Computed values

compound; symmetry; theory; remark; excess enthalpy over a mechanical mixture of R3c CdSnO3 and R3c ZnSnO3 [meV atom⁻¹]
ZnCdSn2O6; R3, no. 146; LAK; doubtful: it includes the strain energy of another functional's geometry; 16.67